Simulation summary

crystal	case	theory	remark	Ge 3d5/2 binding energy (referenced to the vacuum level of the adsorbate-free surface, calibrated to one measured line) [eV]	ΔEB(Ge 3d5/2) relative to the substrate line [eV]
Cl-terminated Ge(100)-(2×1) (one Cl per dimer atom)	surface Ge atom (bonded to 2 Ge, and to 2 O of the adsorbate; 3.6 Å below the adsorbate-free surface's top heavy atom) beside reacted RuO4 (inserted into a surface bond), coverage 0.78 per nm²	HSE06 ΔSCF on r2SCAN+rVV10 geometries	its lab check passed, but had no case like this; a 3p hole stands in for the 3d one; other products may be lower	36.40	1.04